First-principles data

Crystal, Space group, Functional, Average volume per atom [Å³ per atom]
cerium gold silicide (CeAu4Si2), Cmmm, r2SCAN, 18.8
Rb2SrAs2O7, C2/c, r2SCAN, 17.6
thorium protactinium plutonium arsenide (ThPaPu2As4), P2/m, r2SCAN+rVV10, 25.4
Sc-Zr-Pd compound Sc2ZrPd, P4/mmm, r2SCAN, 20.9